DFT results

formula & symmetry & theory & remark & energy of formation [eV per atom] \\
\hline
hexagonal STa & P-6m2 & r²SCAN-L & - & -0.72 \\
rhombohedral ordered SnS0.2Se0.4Te0.4 & R-3m & r²SCAN & - & -0.34 \\
monoclinic Cd2Co6InSc3 & C2/m & PET-OMat-S (machine-learned potential) & - & -0.08 \\
hexagonal AsAuSr & P6_3/mmc & TM & - & -0.89 \\
cubic HgKNaTe & F-43m & GGA-PBEsol & - & -0.66 \\
monoclinic ordered Ba0.125Sr0.875Sn2 & Pm & r²SCAN & doubtful: it includes the strain energy of another functional's geometry & -0.53 \\
rhombohedral ordered Ga0.75Al0.25P0.5As0.5 & R3m & PET-OMat-S (machine-learned potential) & - & -0.41 \\
orthorhombic Hg7S3Te4 & Imm2 & r²SCAN & - & -0.19 \\
In3Al2N2P3 & R3m & DFT-LDA & doubtful: it includes the strain energy of another functional's geometry & -0.32 \\
rhombohedral In2Te2Zn3 & R-3m & HSE & doubtful: it includes the strain energy of another functional's geometry & 0.03 \\
monoclinic At2Br3Cl3Fr3I & Cm & PET-MAD-S 1.6+D3(BJ) (machine-learned potential) & - & -1.42 \\
orthorhombic AlSe3SrTeTl & Aem2 & PET-OMAD-S (machine-learned potential) & - & -0.89 \\
tetragonal Ge2Ni3Pt & P4mm & PET-OMat-S (machine-learned potential) & - & -0.32 \\
rhombohedral AsK2Li & R3m & GGA-PBEsol & - & -0.40 \\
tetragonal Br5Cs2Ni & I4mm & HSE & - & -1.33 \\
hexagonal O2PSeTi4 & P-6m2 & GGA-PBEsol & - & -1.77 \\